Calculated properties

- O adsorbed on the Al-terminated (110) surface of θ-CuAl2 (one atom per cell), cut with its top layer 1.35 Å above the next (Al) layer, termination variant 1, 163 Å² surface cell: r²SCAN + Boltzmann transport (remark: this method missed its lab check on pure metals) surface diffuseness 1 − p (0 = fully specular) 0.554, excess resistivity × film thickness per surface, thick-film limit, mean over current directions 7.25 μΩ cm nm, thickness-normalized surface resistivity contribution, Δρ·t per surface, thick film, [001] current direction 5.77 μΩ cm nm, thickness-normalized surface resistivity contribution, Δρ·t per surface, thick film, [1-10] current direction 8.75 μΩ cm nm, diffuse electron scattering cross section per defect 27.3 Å², Δ(ρt)/nd with nd in nm⁻² (clean surface as reference) 3.57 μΩ cm nm
- Cl/Ru(10-10) (hcp Ru) at 4.3 Cl atoms/nm² after random deposition and annealing, mean of 2 samples, cut with its top layer 0.78 Å above the next, 92 Å² surface cell: r²SCAN + Boltzmann transport (remark: this method missed its lab check) surface diffuseness 1 − p (0 = fully specular) 0.721, excess resistivity × film thickness per surface, thick-film limit, mean over current directions 4.87 μΩ cm nm, thickness-normalized surface resistivity contribution, Δρ·t per surface, thick film, [1-210] current direction 6.25 μΩ cm nm, thickness-normalized surface resistivity contribution, Δρ·t per surface, thick film, [0001] current direction 3.50 μΩ cm nm
- Ru adatom on bcc W(110), one per surface cell, slab cell with in-plane area A = 114 Å^2: PBEsol with spin–orbit coupling + Boltzmann transport (remark: the same calculation in r2SCAN missed its lab check) surface diffuseness 1 − p (0 = fully specular) 0.349, excess resistivity × film thickness per surface, thick-film limit, mean over current directions 5.51 μΩ cm nm, thickness-normalized surface resistivity contribution, Δρ·t per surface, thick film, [001] current direction 5.90 μΩ cm nm, thickness-normalized surface resistivity contribution, Δρ·t per surface, thick film, [1-10] current direction 5.11 μΩ cm nm, diffuse electron scattering cross section per defect 32.1 Å², Δ(ρt)/nd with nd in nm⁻² (clean surface as reference) 5.05 μΩ cm nm